compound	space group	functional	calculated bandgap energy [eV]	expt.
sodium lanthanum lutetium oxide NaLaLu₂O₅	Cm	DD-r²SCANH with spin-orbit coupling	6.58	-
LiSbO3	R-3	an optimally tuned hybrid with spin-orbit coupling	5.55	-
Ba₂TiPoO₆	R-3	r²SCANh	3.16	-
LiCoAsO4	P21/c	HSE06	4.12	-
rubidium calcium fluoride RbCaF₃	Pm-3m	r²SCAN0	9.99	band gap = 10.9 eV
Fr3Ra2SbBr4	R-3m	r²SCAN+rVV10	0.85	-
α-RbN₃	I4/mcm	HSE06	5.54	-
Be(N₃)₂	I-42d	HSE06	5.75	-
sodium cobalt fluoride Na₅Co₂F₁₂	P1	r²SCAN+U	1.28	-
half-Heusler ScNiBi	-	HSE06	0.26	-
LiYSiO₄	P2₁/c	r2SCAN	5.52	-
CaO2	C2/c	an optimally tuned hybrid	7.26	-
BeVO₂(AsO₄)	Fdd2	HSE06	4.84	-
potassium iridium oxide K₄IrO₄	C2/m	r2SCAN	1.03	-
ordered In₀.₂₅Ga₀.₂₅Al₀.₅Sb	I-4	r2SCAN	0.98	-
potassium mercury scandium oxide K₃Hg₂Sc₃O₈	P-1	HSE06	3.68	-